Crystal & Symmetry & System & Theory & Remark & Result \\
\hline
(CH3)2NNH2* decomposition to CH3N(CH2)NH2* and H* on the (111) face of rhodium carrying 1.9 acetylacetonate groups per square nanometer & - & 1.57 nm² cell, acac: acetylacetonate & rev-vdW-DF2 & this method missed its lab check on clean surfaces' barriers; the barrier may be too high, as the path starts above the reactants' lowest state; any barrier to entering the layer is left out & E$_{a}$,app (from the gas-phase reactant) -0.97 eV \\
hydroxylated α-Al2O3(1-102), with 4.1 terminal OH and 4.1 bridging OH per nm², after replacing 5.8 OH per nm² by Br & - & surface area of 1.22 nm² per cell & HSE06//r2SCAN+rVV10 & a rebuilt layer, which a real surface needn't reach; the starting surface has a lower form & change in the vacuum level from the unmodified surface, with potentials aligned deep in the slab 2.20 eV \\
the reaction Ni(iPr-amd)2* → Ni(iPr-amd)* + iPr-amd* on Al/Ni-terminated NiAl(110) precovered with 2.4 CH3 per nm² & - & 1.64 nm² cell, iPr-amd: N,N'-diisopropylacetamidinate & rev-vdW-DF2 & this method missed its lab check on clean surfaces' barriers; the clean surface was searched harder than the layer; only an estimate, as no saddle converged; it binds differently on the clean surface & ΔΔE_TS (covered − clean, each vs. gas phase) 0.07 eV \\
HfSiO4 & I41/amd & La on Hf's site next to Si on Hf's site, in its lowest form at each charge & DFT (r2SCAN) & the supercell may bias an open shell's anisotropy; not checked against measurements & lowest principal elastic dipole moment at charge -2 and E$_{F}$ = E$_{v}$ (positive sign: defect expands the lattice) 27.2 eV; median eigenvalue of P$_{ij}$ for q = -2 and E$_{F}$ = E$_{v}$ (positive = lattice expansion) 31.4 eV; largest eigenvalue of the defect force-dipole tensor at charge -2, with the Fermi level at the valence band edge (positive when the defect expands the lattice) 33.9 eV \\
(110) surface of iron with one adatom & - & reaction Fe(CH3COO)* + CH3COOH(g) → Fe(CH3COO)2* + 0.5 H2(g) at the added Fe atom (originally bonded to 4 Fe), surface area of 1.44 nm² per cell & rev-vdW-DF2//r2SCAN+rVV10 & not checked against measurements; a state may be metastable & reaction energy of the ligand's uptake -1.66 eV \\
Cr on Mo's site in free-standing monolayer 2H-MoTe2 & - & - & dielectric-dependent range-separated hybrid r2SCAN & a charge is only barely stable; such values missed their lab check & trap level E$_{t}$ − E$_{v}$ (+1/0) 0.12 eV; trap depth E$_{c}$ − E$_{t}$ (+1/0) 1.78 eV; (+1/0) transition level referenced to vacuum -5.28 eV \\
niobium subnitride & P-31m & vacancy-mediated Mg diffusion, Nb sublattice, paired with V_Nb, rich limits at the elemental references or the onset of spontaneous vacancy formation, other compounds not considered & optB86b-vdW on r2SCAN geometries & the same calculation in r2SCAN missed its lab check; diffusion in real samples may be far faster & activation energy for diffusion including vacancy formation in the niobium-rich limit 6.23 eV; activation energy for diffusion including vacancy formation in the nitrogen-rich limit 4.65 eV \\
monoclinic P21/c Hf$_{0.5}$Zr$_{0.5}$O$_{2}$ co-doped with Sr (6.25%) and Ta (12.5%) on the cation sublattice & - & fully relaxed Hf$_{13}$Zr$_{13}$Ta$_{4}$Sr$_{2}$O$_{64}$ supercell, one special quasi-random structure & DFT (PBEsol) & not checked against measurements & energy relative to the polar orthorhombic Pca2_1 phase -64.2 meV per formula unit \\
2-atom Ta cluster on bare CoSi$_{2}$(111), ending in a Si-Co-Si trilayer & - & most favorable lying-down configuration & r2SCAN+rVV10 & - & minimum Ta–Ta distance within the cluster 2.55 Å; nearest-neighbor distance to a surface Co atom 2.25 Å; Bader net charge on the supported cluster (positive = electron-deficient) 1.42 e; Hirshfeld net spin population N↑ − N↓ of the cluster 1.0 μB; adhesion energy of the cluster to the support, without cluster relaxation energy (positive = attractive) 11.55 eV \\
IrOCp adsorbed on Ir(100) & - & - & rev-vdW-DF2 & an adsorbate's ring lies on the surface, and has nearly left its metal; some starts fell apart, so it may be short-lived & shortest adsorbate-surface Ir-Ir bond length 2.51 Å; shortest C-Ir distance (adsorbate C, surface Ir) 2.12 Å; longest C–C bond in the adsorbed species 1.51 Å; internal Ir-C bond length of the adsorbate 2.10 Å; internal Ir-O bond length of the adsorbate 1.74 Å \\
rhodium aluminide & Pm-3m & vacancy-mediated Ga diffusion, Al sublattice, paired with V_Al, rich limits at the elemental references or the onset of spontaneous vacancy formation, other compounds not considered & RPBE on r2SCAN geometries & the same calculation in r2SCAN missed its lab check; diffusion in real samples may be far faster & activation energy for diffusion including vacancy formation in the rhodium-rich limit 1.84 eV; activation energy for diffusion including vacancy formation in the aluminum-rich limit 3.43 eV \\
the product complex of the gas-phase protolysis Rh(EtCp)(CO)2 + CH3OH → Rh(CH3O)(CO)2 + EtCpH & - & singlet; EtCpH: 1-ethylcyclopentadiene & ωB97X-D3(BJ) & - & r_H–C (bond formed during the reaction) 1.10 Å; Mayer bond order of the H–C bond formed in the reaction 0.91 \\
Mo(110)/w-Al$_{0.67}$Sc$_{0.33}$N(0001)/Mo(110) capacitor in short circuit & - & 8 cation planes thick, ordered alloy with zigzag chains of the rarer cation, bcc Mo strained to fit the film, abrupt single-domain model, with Pt in place of the metal of the electrode's first plane at its top interface, polarized away from the top interface, planes counted from the interface that the polarization points away from & r2SCAN+rVV10 & not checked against measurements; an electrode reconstructed & mean Bader charge per cation in cation plane 1 2.22 e; mean Bader charge per cation in cation plane 2 2.23 e; mean Bader charge per cation in cation plane 3 2.23 e; mean Bader charge per cation in cation plane 4 2.23 e; mean Bader charge per cation in cation plane 5 2.23 e; mean Bader charge per cation in cation plane 6 2.23 e \\
amorphous ternary oxide containing gallium and zinc in a mole ratio of 1 to 2 & - & O atom (bonded to 1 Ga and 3 Zn at 1.87 to 2.12 Å), sample 4, generated by quenching, no defect introduced & LAK on r2SCAN geometries & such values missed their lab check; a learned potential made the glass; the sign means little, as η is near 1 & ¹⁷O C_Q 4.99 MHz \\
bare tetragonal SrTiO3(001), TiO2-ended & - & ordered monolayer of the sulfonic acid C8H18O3S (R-SO3H → RSO3* + H*, R = octyl, H* on a surface anion) & r2SCAN+rVV10 on rev-vdW-DF2 geometries & this kind of calculation missed its lab check & surface coverage that minimizes the energy per molecule (out of 2.2, 3.3 and 4.95) 3.30 molecules/nm² \\
4H-carborundum & - & Sc–C defect pair (ScSi–CSi), global-minimum configuration found for each charge state & DD-r2SCAN & not checked against measurements & relaxation volume of the defect with charge +1, electron chemical potential at the VBM -0.2 Å³; trace of the relaxation volume tensor for q = +1, E$_{F}$ at the CBM 0.3 Å³; formation energy shift per percent of tensile biaxial (001) strain, q = +1, at E$_{F}$ = E$_{V}$ -72 meV/%; dE_f/dε for uniaxial stress ∥ [100] (ε > 0 in tension, q = +1, E$_{F}$ = E$_{VBM}$, min. over orientations) -53 meV/%; upper limit over orientations of the formation energy vs. tensile strain slope, uniaxial stress along [100], charge +1, Fermi energy at the valence band edge 12 meV/% \\
reaction Ru(acac)2(CO)2* → Ru(acac)2(CO)* + CO* on Ru(10-15) & - & acac: acetylacetonate & RPBE//rev-vdW-DF2 & this method puts whole depositions too far uphill & ΔE of reaction with adsorbates at infinite separation -1.67 eV \\
SiH$_{2}$Cl$_{2}$ on Ge(100)-(2×1) where every dimer carries one SH on one atom and one H on the other, the SH always on the same side of the row & - & non-dissociative adsorption, θ = 0.78 nm⁻² & rev-vdW-DF2//r2SCAN+rVV10 & not checked against measurements & electronic adsorption energy ΔE$_{ads}$, exothermic negative -0.35 eV \\
amorphous ternary oxide containing indium and gallium in a mole ratio of 2 to 1 & - & Ga atom (with a share of the trapped electrons; neighbours O at 1.90, 1.97 and 1.97 Å; nearest metal In at 3.06 Å; 1.5 Å from the defect) at an O vacancy (charge 0; the missing O was bonded to 2 In and 1 Ga; nearest metals Ga at 1.5 Å, In at 1.9 Å, In at 2.4 Å, In at 3.2 Å and Ga at 3.3 Å) & HSE06 on r2SCAN geometries & such values missed their lab check; a learned potential made the glass & NQCC C_Q for Ga-71 27.7 MHz; η$_{Q}$ 0.08 \\
HfO2/SiO2 on Si(110) & - & O atom (bonded to 2 Si at 1.62 to 1.65 Å with an angle of 140°; 4.4 Å from the defect's centre; 0.6 Å into the amorphous SiO2 from the Si/SiO2 interface at the channel's lower face) at interstitial H (charge -1; 0.6 Å into the amorphous SiO2 from the SiO2/HfO2 interface nearest the channel's lower face) in a stack & PBEsol ΔSCF on HSE06 geometries & atoms' shifts narrowly missed their lab check; one small model of the interface & ΔE$_{B}$(O 1s) relative to the same atom in the defect-free system -0.12 eV; contribution of initial-state effects to the oxygen 1s XPS shift compared with the same atom without the defect -0.13 eV; final-state contribution to the O 1s core-level shift relative to the same atom without the defect 0.01 eV \\
prereaction complex for gas-phase formation of Ta(CH$_{3}$S)(CH$_{3}$)$_{3}$Cl and HCl from Ta(CH$_{3}$)$_{3}$Cl$_{2}$ and CH$_{3}$SH by protonolysis & - & spin multiplicity 1 & PW6B95-D3(BJ)//ωB97X-D3(BJ) & not checked against measurements & 298 K enthalpy referenced to the isolated reactants -24.0 kJ mol⁻¹ \\
alpha-quartz silicon dioxide & - & Zr–As defect pair (ZrSi–AsSi), charge 0, spin 1/2, about C1 symmetry, nucleus: Zr with 5 O at 1.92 to 2.84 Å, part of the defect, 3.25 Å from the atom with the most spin & r2SCAN on HSE06 geometries & this charge is never the stable one; the isotropic part lacks core polarization; in a test radical the isotropic part was over 25% off the all-electron value & axial hyperfine parameter b of ⁹¹Zr (defined by A∥ = a + 2b) -0.22 MHz \\
O_i close to the Si(111)–SiO$_{2}$ boundary & - & 0.6 Å deep on the Si side of interface 1, 2 Si bonds for q = 0, 2 Si bonds for q = -2, E$_{F}$ = E$_{VBM}$(Si), μ from O$_{2}$ molecules & HISS & one site in one model; its rebonding leaves an atom further out short of a bond; not checked against measurements & E$_{form}$(q = -1) 0.06 eV \\
amorphous ternary oxide containing indium and zinc in a mole ratio of 5 to 1 & - & hydroxyl's O at interstitial H (charge +1) & r2SCAN with a full core hole & such values missed their lab check; a learned potential made the glass; some sites include a lasting rearrangement of the glass & mean of 28 site-resolved O K-edge NEXAFS onsets (threshold of 0.25 Mb, spectra broadened by 1 eV and calibrated to the experimental peak of ZnO) 533.17 eV; min E$_{onset}$ of the O K edge (28 sites, σ$_{abs}$ = 0.25 Mb, broadening 1 eV, aligned to exp. ZnO peak) 532.69 eV; onset energy E$_{onset}$ of the O K absorption edge at 0.25 Mb (largest of 28 site values, 1 eV broadening, calibrated against the measured ZnO peak) 533.73 eV; 1σ scatter of the O K-edge XAS onset over 28 sites 0.26 eV; O K-edge absorption onset averaged over the 6 sites bonded to 2 In and 1 Zn (0.25 Mb threshold, 1 eV broadening, calibrated to the measured ZnO peak) 533.28 eV; arithmetic mean of the oxygen K-edge onsets of the 17 sites whose bonding environment is 3 In (defined at 0.25 Mb, 1 eV spectral broadening, energy axis calibrated with the measured ZnO peak) 533.15 eV \\